compound	symmetry	system	experiment	functional	remark	electron band mass [m_0]
Sn4Ge4Se7Te	Pm	-	-	r²SCAN	doubtful	0.32
Sr3HfTi2O9	No. 123	-2.4% axial strain in the [001] direction	-	r²SCAN	-	0.68
ScGaAl2N4	No. 6	biaxial ε∥ = -1.6%, (001) plane	-	PBE	-	0.31
CaSnZr2O6	No. 123	-	-	PBEsol	doubtful	0.70
PbMg3S2Se2	Cmmm	-	-	AM05	doubtful	0.20
Pb2ZrSnO6	No. 25	-	-	PBEsol	-	0.34
Sr3Hf2TiO9	No. 123	-	-	r²SCAN	-	0.74
InGaAl2O6	No. 8	-	-	LDA	-	0.31
WO3	No. 113	-	WO3 (P21/c): electron mass 0.9 m_e (298 K, approximate value)	PBE	doubtful	0.35
ScAlO3	No. 155	-2% axial strain in the [0001] direction	-	PBEsol	doubtful	1.80
Sn3GeSi2N8	Pm	-1.2% biaxial strain in the (001) plane	-	PBE+D3	-	0.24
Mg3Zn3S5Se	P3m1	-0.75% uniaxial strain along [11-20]	-	PBE	-	0.20
Cu2GaAlO4	P-3m1	-	-	PBE	-	0.53
KBiSn2O6	Fm-3m	-	-	PBE	doubtful	0.29
AlSb	F-43m	+3% biaxial strain in the (001) plane	unstrained AlSb (F-43m): electron mass 0.3 m_e (mean value)	PBE	doubtful	0.06
stishovite (SiO2)	-	-	SiO2 (amorphous): electron mass 0.5 m_e (film, tunnelling effective mass, thermally grown thin oxide, Fowler-Nordheim tunnelling)	LAK	-	0.44
Ga5AlN6	No. 8	-	-	PBE	-	0.18
Pb2CrMoO8	No. 119	lattice parameters set to Ca2CrMoO8 values	-	PBE	doubtful	0.88
W4SSe6Te	No. 8	-	-	rev-vdW-DF2	doubtful	0.49
InGa2Al2As5	No. 119	biaxial ε∥ = +2%, (001) plane	-	PBE+D3(BJ)	-	0.04
SiC	No. 187	+2% axial strain in the [1-100] direction	unstrained SiC (α, P63mc): electron mass 0.6 m_e (averaged effective mass)	GFN1-xTB (tight binding)	-	0.85
ottemannite Sn2S3	-	+1.5% shear, axes [010] and [001]	-	rev-vdW-DF2	doubtful	0.88
Ga2TeSe	No. 186	-	-	LDA	doubtful	0.08
ZnTiNiO4	No. 74	-	-	PBEsol	-	1.02
Y3In2AlN6	P4mm	-	-	BLYP	-	0.13
LiAsCr4O8	Imm2	-	-	PBEsol	-	0.86
HfSi5C6	No. 156	-	-	PBE	-	1.23
CdPbSSe	No. 160	-	-	PBEsol	-	0.21
Ba2ZrPbO6	No. 225	-	-	PBEsol	-	0.37
Cd3Zn3SSe5	No. 156	-	-	PBE	-	0.09
GeSiS4	No. 82	+3.6% [110] uniaxial strain, lateral dimensions fixed	-	PBE	-	1.36
CdHgZn3S5	No. 160	biaxial ε∥ = +1.6%, (0001) plane	-	PBEsol	-	0.11